Calculated properties

Task: estimate the DFT (r2SCAN) result for BaLaAl6 (P4/nmm) (remark: the magnetic order is undecided).
Answer: magnetic moment per atom 0.00 Bohr magnetons per atom